Computed values

## Ag₂In [R-3m, no. 166]
PET-OMAD-S (machine-learned potential) results
volume: 18.7 Å³/atom

## AsNb₃P₂ [Cm, no. 8], 25% unlike-species pairs, Cm ordering
GGA-PBEsol results
remark: doubtful: it includes the strain energy of another functional's geometry
formation energy: -0.98 eV/atom

## KCu4In6 [P-6m2], on the lattice of KAu4In6
r²SCAN results
density of states within about 0.4 eV of the Fermi level: 0.318 states/eV per atom

## MnZn3 [P4/mmm]
LAK results
net magnetic moment: 0.00 μB/atom

## wurtzite AlN, biaxially strained by -2.4% in the (0001) plane, cell otherwise fixed
DFT-LDA results
lowest optical phonon at the zone centre (negative if imaginary): 229.4 cm⁻¹

## BaCaHf₂O₆ [P4/mmm, no. 123]
MACE-MPA-0 (machine-learned potential) results
shear modulus (Hill average): 86.72 GPa
Young's modulus (Hill average): 221.2 GPa
elastic constant C11: 319.4 GPa
elastic constant C12: 92.03 GPa
elastic constant C13: 83.23 GPa
elastic constant C33: 320.4 GPa

## GeMn₃ [P6₃/mmc, no. 194]
r²SCAN results
net magnetic moment: 1.82 μB/atom
observed: GeMn3 (D0_22, I4/mmm): saturation moment per atom 0.23 μB (298 K, composition Mn3.4Ge)

## AgAsIIn [R3m, no. 160], ε_biax = -1.5% in the (11-20) plane
SevenNet-l3i5 (machine-learned potential) results
energy relative to the unstrained cell: 2.691 meV/atom
mean in-plane stress, positive in tension: -0.879 GPa